Calculated properties

formula, system, functional, remark, ΔBE(O 1s) relative to the O mean in the defect-free film [eV]
a-InGaZnO4 cooled at a rate of 270 × 10¹² K/s, "O atom (neighbours Ga at 1.85 Å (which has 5 O), In at 2.09 Å (6 O), In at 2.11 Å (5 O); 2.78 Å from the defect) at an O vacancy holding two H (charge 0; as two H on metals; the missing O was bonded to 2 In and 2 Zn; nearest metals Zn at 1.8 Å, Zn at 2.0 Å, In at 2.2 Å, Ga at 3.4 Å and Ga at 3.5 Å)", HSE06 ΔSCF on r2SCAN geometries, not checked against measurements; a learned potential made the glass; includes a lasting rearrangement of the glass, -0.78